Calculations on TaCr2 in contact with SiGe(110) with r²SCAN with HSE06 band edges (remark: this method failed its lab check) yield an n-type Schottky barrier height of 0.80 eV and a p-type Schottky barrier height of 0.23 eV.